Simulation summary

Si(001)-(2×1) surface terminated with hydrogen except at the reaction site, gain peak (mostly the symmetric Ge-H stretch of GeH3 bonded to Si) in the infrared difference spectrum (after less before, reacting groups only, field normal to the surface, 20 cm-1 line width) of the step Ge2H6(g) → GeH3* + GeH3* (at the two atoms of one dimer (bare Si and bare Si)), in-plane cell area of 2.4 nm² | r2SCAN+rVV10 (remark: the product may have lower forms) | harmonic frequency 2121 1/cm